Computed values

r²SCAN+rVV10 predicts that the etch step CF3I(g) → CF3 (on 1 O and 2 Sr) + I (on 2 Sr), with the surface's Ti-O, Sr-O and Sr-O parted (CF3I breaking its C-I bond) on (001)-oriented tetragonal SrTiO₃ with a clean SrO-terminated surface (in-plane supercell area: 1.21 nm2) has an I-C separation at the saddle point (bond broken in the reaction) of 2.52 Å and a minimum possible magnitude of the TS imaginary frequency of 285 1/cm.